- threefold-coordinated Ga with a dangling bond, bonded to two Sb and one O, near the interface of Al2O3 on the Ga-terminated GaSb(001) surface, 0.2 Å into the GaSb from interface 1, the upper cation-terminated (001) face of GaSb against Al2O3, total charge 0, reaction: Ga• + HF → Ga-F + H: r²SCAN+rVV10 (remark: one path at one site in one model; the released atom ends up bonded, not free; an end point may not be fully relaxed; the path dips below its start; the reactants have a lower arrangement; not checked against measurements) initial-state energy relative to the isolated neutral dangling bond and gas-phase HF -0.34 eV
- monoclinic HfO2, osmium substitutional on hafnium, charge -3, spin 1/2, about C1 symmetry, nucleus: Hf with 7 O at 2.06 to 2.32 Å and 1 Os at 2.62 Å, 2.62 Å from the atom with the most spin: DFT-HSE06 (remark: hardly checked against measurements for such a metal; this charge is never the stable one; the isotropic part lacks core polarization) ¹⁷⁷Hf A-tensor eigenvalue of smallest magnitude -10.0 MHz, principal component of A(¹⁷⁷Hf) with the second-largest magnitude -10.5 MHz, ¹⁷⁷Hf A-tensor eigenvalue of largest magnitude -12.7 MHz
- the gas-phase dissociation SnMe3(O2CH) → SnMe2(O2CH) + CH3: CCSD(T)//ωB97X-D3(BJ) (remark: not checked against measurements) 0 K bond dissociation energy 3.02 eV
- single copper adatom at a close-packed step of Ni(100): RPBE (remark: the same calculation in r2SCAN+rVV10 missed its lab check on metal adatoms) adsorption energy of the adatom attached to the step from the lower terrace, free-atom reference (negative = bound) -3.100 eV
- orthorhombic Sb2S3, sodium substitutional on antimony, 4c Wyckoff site, 6 S neighbors at an average of 2.84 Å, chemical potentials referenced to the elemental phases (Δμi = 0): DFT-HSE06 (remark: a lower state may be missing; not checked against measurements) defect formation energy E^f for a mid-gap Fermi level -1.48 eV, stable charge state q at midgap EF -2 e, E_f(q = 0, EF = E_VBM) -0.83 eV, E_f(q = -2, EF = E_VBM) 0.35 eV
- clean (110) surface of GaAs, N atom (bonded to 2 C and Zr, and to Ga of the surface) of intact adsorbed ZrCp(NMe2)3, θ = 0.74 nm⁻²: r²SCAN ΔSCF on r²SCAN+rVV10 geometries (remark: its lab check passed, but had no case like this) binding energy Eb of the nitrogen 1s level with respect to the vacuum level of the surface without adsorbates (calibrated to one measured line) 403.23 eV
- Mn-substituted InGaZnO4 (R3m, 11.1% of the In sublattice, 1.4×10²¹ cm⁻³), layered Ga/Zn ordering, periodically repeated neutral impurities, r2SCAN lattice of the pure host crystal, spin-orbit coupling not included: LAK on r²SCAN geometries (remark: not checked against measurements) total spin moment per impurity 4 μ_B, site-projected magnetic moment of Mn 3.79 μ_B, magnetization on the sites adjacent to Mn 0.03 μ_B
- amorphous indium zinc oxide with an atomic In:Zn ratio of 1:3, Zn atom (bonded to 4 O; 2.47 Å from the defect) at interstitial H (charge +1; as a hydroxyl; nearest metals Zn at 2.4 Å, Zn at 2.4 Å, Zn at 2.5 Å, Zn at 2.5 Å and In at 3.0 Å): LAK on r²SCAN geometries (remark: such values missed their lab check; a learned potential made the glass; includes a lasting rearrangement of the glass) ⁶⁷Zn C_Q 33.6 MHz